Simulation summary

compound	system	theory	remark	result
AlN (wurtzite), La content 8.33% of cation sites	(0001) film at +1% biaxial strain, one quasi-random Al44La4N48 cell, lowest unconstrained path found for polarization reversal in 48 formula units	DFT-r2SCAN	not checked against measurements	switching barrier 53.2 meV per formula unit
polar Pca2₁ phase of HfO$_2$ with 12.5 cat.% Lu and 12.5 cat.% Ta	stress-free, one quasi-random Hf24Lu4Ta4O64 cell, uniform polarization reversal with the polar and spacer layers swapping roles	DFT (LDA)	not checked against measurements; another path to the same state is lower	switching barrier 117.2 meV per formula unit
polar orthorhombic (Pca21) HfO2 with Al on 3.12% of the cation sites, Sc on 3.12% of the cation sites and compensating vacancies on 1.56% of the O sites	stress-free, one quasi-random Hf30AlScO63 cell, uniform polarization reversal with oxygen crossing the cation planes, through Pbcm	DFT-PBEsol	not checked against measurements	switching barrier 176.4 meV per formula unit; energy of the reversed state relative to the start, with the dopants left in place 20.6 meV per formula unit; spontaneous polarization (half the charge switched along c) 72.4 μC/cm²
polar o-Hf$_{0.5}$Zr$_{0.5}$O$_2$ with 6.25% of the cations replaced by Y and 1.56% of the O sites left vacant as compensation	(111) film at -3% biaxial strain, one quasi-random Hf15Zr15Y2O63 cell, uniform polarization reversal with oxygen crossing the cation planes, through Pbcm	HSE06 on r2SCAN+rVV10 geometries	not checked against measurements	switching barrier 154.1 meV per formula unit
Al$_{0.67}$Sc$_{0.33}$N (wurtzite), La content 16.7% of cation sites	(0001) film at -3% biaxial strain, one quasi-random Al24Sc16La8N48 cell, lowest unconstrained path found for polarization reversal in 48 formula units	HSE06 on r2SCAN+rVV10 geometries	not checked against measurements	switching barrier 35.7 meV per formula unit
wurtzite AlN with Zn on 4.17% of the cation sites and Zr on 4.17% of the cation sites	stress-free, one quasi-random Al44Zn2Zr2N48 cell, lowest unconstrained path found for polarization reversal in 48 formula units	DFT-r2SCAN	not checked against measurements	switching barrier 80.6 meV per formula unit
AlN (wurtzite), Lu content 33.3% of cation sites	(0001) film at 0% biaxial strain, one quasi-random Al32Lu16N48 cell, uniform polarization reversal through the layered hexagonal structure	DFT-PBEsol	not checked against measurements	switching barrier 279.7 meV per formula unit; energy of the reversed state relative to the start, with the dopants left in place 1.8 meV per formula unit; spontaneous polarization (half the charge switched along c) 108.0 μC/cm²
Pca2₁ HfO$_2$ with 3.12% Ta on cation sites and 1.56% N on anion sites	stress-free, one quasi-random Hf31TaO63N cell, uniform polarization reversal through the tetragonal structure	DFT-PBEsol	not checked against measurements	switching barrier 80.8 meV per formula unit; energy of the reversed state relative to the start, with the dopants left in place -0.5 meV per formula unit; spontaneous polarization (half the charge switched along c) 54.4 μC/cm²